{"formula": "Ag₄Hg₃Sn₂Se₉", "sg": "P1", "xc": "hybrid DFT (HSE06)", "calculated bandgap [eV]": 1.00}
{"formula": "Ba₇Bi₂V₆O₂₅", "sg": "P1", "xc": "hybrid DFT (HSE06)", "calculated bandgap [eV]": 4.04}
{"formula": "GeSe2", "sg": "P42/nmc", "xc": "an optimally tuned hybrid with spin-orbit coupling", "calculated bandgap [eV]": 1.38, "experimental value": "GeSe2 (amorphous): optical gap 2.1 eV (298 K)"}
{"formula": "Na₄Si₃B₃O₁₂Br", "sg": "P4̄3n", "xc": "r²SCAN+rVV10", "calculated bandgap [eV]": 5.85}